Simulation summary

the reaction CF2O* → CFO* + F* on Rh(111) by rev-vdW-DF2 (remark: not checked against measurements) -> reaction energy (each species adsorbed separately) -0.50 eV
Si2H6 adsorbed on hydroxylated α-quartz SiO2(0001) with 9.7 geminal OH groups per nm², not dissociated, surface concentration 0.70E14 cm-2 by r2SCAN+rVV10 -> deformation energy of the surface 0.00 eV, deformation energy of the adsorbate 0.00 eV, interaction energy of the deformed adsorbate and surface -0.33 eV, nonlocal dispersion term of the adsorption energy -0.20 eV